Within transition-state theory on PBE0-D3(BJ) on r²SCAN+rVV10 geometries, one He atom in borosilicate glass (BSG) with 4 B atoms per 15 Si atoms (Si30B8O72 cell) (remark: not checked against measurements; the glass is a bond-switching model; uncertain by an order of magnitude or more; a real film may be far more permeable) is found to have a log10 of the permeability coefficient in mol/(m·s·Pa) at infinite dilution and 25 °C, median over 5 simulation cells of -16.7, a log10 of the permeability coefficient in mol/(m·s·Pa) at infinite dilution and 200 °C, median over 5 simulation cells of -15.3, a log10 of the permeability coefficient in mol/(m·s·Pa) at infinite dilution and 400 °C, median over 5 simulation cells of -14.6 and a log10 of the permeability coefficient in mol/(m·s·Pa) at infinite dilution and 900 °C, median over 5 simulation cells of -13.8.
substitutional C on an O site with added H near the amorphous HfO2/amorphous InGaZnO4 interface (0.9 Å deep in a-InGaZnO4, measured from interface 1) was studied in HSE06 (remark: one site in one model), where its integrated spin density in charge state -1 equals 0.00 μ_B.
The reaction OH* + H2O2 → OOH* + H2O (surface group's replacement) on hydroxylated anatase TiO2(001), with 4.7 terminal OH per nm² (1.28 nm² cell) was studied in transition-state theory on r²SCAN+rVV10 (remark: not checked against measurements; a higher saddle may lie on the way; the products lie above the transition state), where its log10 of the rate coefficient in s⁻¹ for crossing the barrier out of the adsorbed state at 400 °C equals 9.3.
Within r²SCAN on r²SCAN+rVV10 geometries, a surface Al atom (bonded to F and 3 N; 1.7 Å below the adsorbate-free surface's top heavy atom) beside reacted SiH2Cl2 (split into ClH2Si (on Al and F) and Cl (on Al)) on AlN(0001), with three F for every four top Al atoms (coverage 1.00 per nm²) (remark: the slab has an unscreened polarization field; other products may be lower) is found to have a net Bader charge of the aluminum atom in the ground state of 2.43 e and a final-state partial charge on Al from Bader analysis, including the charge of the core hole of 2.77 e.
Within r²SCAN, a Zn atom (bonded to 4 O; 3.47 Å from the defect) at interstitial H (charge +1; as a hydroxyl; nearest metals Ga at 2.4 Å, Zn at 2.4 Å, Zn at 2.7 Å, In at 3.0 Å and In at 3.2 Å) in amorphous In-Ga-Zn-O (In:Ga:Zn = 3:1:1) (remark: not checked against measurements; a learned potential made the glass; without the cell's charged background, about 0.2 eV higher per unit of positive charge; with the core hole its sign may differ) is found to have an initial-state Zn 1s core-level shift (CLS) from the mean Zn binding energy in the defect-free film of -0.45 eV and a Zn 1s binding energy shift in the initial-state approximation, relative to the same atom without the defect of 0.04 eV.
Within TASK on r²SCAN geometries, 4H-SiC:Mg (P63mc, [Mg] = 3.0×10²¹ cm⁻³, 6.25% of C sites) (periodic array of neutral dopants, site beside 4 Si (quasi-cubic), at the undoped r2SCAN lattice, site symmetry 1, no spin-orbit coupling) (remark: not checked against measurements; the structure may be peculiar to so small a cell; another form is close in energy, and other methods may prefer it; the conduction band edge is ill-defined) is found to have a doping-induced shift of the lowest level of the split conduction band edge of -0.736 eV, a CB-edge spectral weight in the lowest split level of 8 %, a shift of the second-lowest split CBM level upon doping of -0.159 eV, a spectral weight of the second-lowest level of the split conduction band edge of 24 %, a doping-induced shift of the third-lowest sublevel of the split conduction band edge of -0.047 eV and a third-lowest split CB-edge level spectral weight of 16 %.
Within PBEsol ΔSCF on r²SCAN+rVV10 geometries, a Cr atom (bonded to 6 C) of intact adsorbed Cr(CO)6 on OH-terminated m-HfO2(-111) (terminal OH: 2.3 nm⁻², bridging OH: 2.3 nm⁻²) (θ = 0.76 nm⁻²) (remark: its lab check passed, but had no case like this; its calibration, in a metal, may not carry over; a bond of the surface opens; less sure for a transition metal in a compound) is found to have a Cr 2p3/2 binding energy (referenced to the vacuum level of the adsorbate-free surface, calibrated to one measured line) of 579.88 eV.
A Zn atom (bonded to 4 O; 3.28 Å from the defect) at interstitial H (charge +1; as a hydroxyl; nearest metals Ga at 2.3 Å, Zn at 2.6 Å, Zn at 2.6 Å, Ga at 3.1 Å and Zn at 3.1 Å) in amorphous ternary oxide containing gallium and zinc in a mole ratio of 2 to 1 was studied in r²SCAN (remark: not checked against measurements; a learned potential made the glass; without the cell's charged background, about 0.2 eV higher per unit of positive charge; with the core hole its sign may differ), where its initial-state Zn 1s core-level shift (CLS) from the mean Zn binding energy in the defect-free film equals 0.17 eV and its Zn 1s binding energy shift in the initial-state approximation, relative to the same atom without the defect equals -0.17 eV.
Migration of the palladium interstitial in bromellite (BeO) (path: the lowest for long-range travel within one plane, charge 0) was studied in r²SCAN (remark: not checked against measurements), where its lowest principal value of the migration dipole tensor, P_saddle − ⟨P_ground⟩ with the ground state averaged over its orientations (positive when it dilates the lattice) equals -3.1 eV, its middle principal value of the elastic dipole difference between the transition state and the orientational average of the ground state, positive for expansion equals 3.0 eV and its largest principal value of the saddle-point elastic dipole tensor relative to the orientationally averaged ground-state dipole tensor (positive for lattice expansion) equals 6.2 eV.
Within optB88-vdW//rev-vdW-DF2, the reaction Mo(N(CH3)2)3(NH3)* → Mo(HN(CH3)2)(N(CH3)2)2(NH2)* on Mo/N-terminated β-Mo2N(001) (remark: this method puts whole depositions too far uphill) is found to have a ΔE_r (each adsorbed species calculated separately) of -0.65 eV.
Within collision-limit rate theory on ωB97M-V//ωB97X-D3(BJ), the ligand redistribution HfH3F(g) + AlH3(g) → HfH4(g) + AlH2F(g) (remark: not checked against measurements; no saddle was found, and the real rate may be far lower; the pair may be trapped as a complex) is found to have a log10 per-collision reaction probability (upper bound, 100 °C, high-pressure limit) of -9.2, a log10 per-collision reaction probability (upper bound, 200 °C, high-pressure limit) of -7.3, a log10 per-collision reaction probability (upper bound, 300 °C, high-pressure limit) of -6.0 and a log10 per-collision reaction probability (upper bound, 400 °C, high-pressure limit) of -5.2.
Within r²SCAN on HSE06 geometries, Be on B's site next to a vacancy of N in BN [F-43m] (charge -1, spin 1/2, about Cs symmetry, nucleus: B with 4 N at 1.54 to 1.57 Å, 2.48 Å from the atom with the most spin, mean of 2 alike) is found to have a C_Q(¹¹B) of -0.27 MHz and a local spin population from Voronoi analysis of 0.018 electrons.
An O atom (bonded to 3 In and 1 Ga; to 2 In and 1 Ga without the defect; 2.43 Å from the defect) at an O vacancy (charge +2; the missing O was bonded to 1 Ga and 3 Zn; nearest metals Ga at 1.8 Å, Zn at 2.0 Å, Zn at 2.3 Å, Zn at 2.5 Å and Ga at 2.9 Å) in amorphous In-Ga-Zn-O (In:Ga:Zn = 1:1:4) was studied in HSE06 on r²SCAN geometries (remark: such values missed their lab check; a learned potential made the glass), where its ¹⁷O quadrupole coupling constant (C_Q) equals -4.69 MHz.
An O atom (bonded to 2 Ga and 2 Zn; 3.39 Å from the defect) at interstitial H (charge +1; as a hydroxyl; nearest metals Ga at 2.4 Å, Zn at 2.4 Å, Ga at 2.7 Å, Ga at 2.7 Å and Zn at 2.9 Å) in amorphous ternary oxide containing gallium and zinc in a mole ratio of 1 to 1 was studied in r²SCAN (remark: such values missed their lab check; a learned potential made the glass; includes a lasting rearrangement of the glass), where its ¹⁷O quadrupole coupling constant (C_Q) equals 2.72 MHz and its EFG asymmetry parameter η equals 0.28.
a single Co adatom on Ru(0001) with 0.25 ML Ir substituted into the top layer was studied in r²SCAN+rVV10 (remark: the added element's arrangement is assumed), where its minimum adatom–Ir distance in the ground-state adsorption geometry equals 2.43 Å, its h_ad at the global-minimum site (zero at the clean surface's outermost atom) equals 1.83 Å, its q_Bader at the most stable adsorption site equals 0.31 e and its unsigned Hirshfeld spin moment of the adatom in its ground-state adsorption site equals 2.20 μ_B.
gaseous Cr(C6H6) (name: (benzene)chromium) was studied in binary-encounter-Bethe (BEB) theory on G0W0 levels//ωB97X-D3(BJ) (remark: not checked against measurements), where its k_iz (Maxwellian, T_e = 2 eV) equals 3.7e-15 m³/s, its k_iz (Maxwellian, T_e = 3 eV) equals 1.4e-14 m³/s, its k_iz (Maxwellian, T_e = 5 eV) equals 5.2e-14 m³/s and its k_iz (Maxwellian, T_e = 10 eV) equals 1.8e-13 m³/s.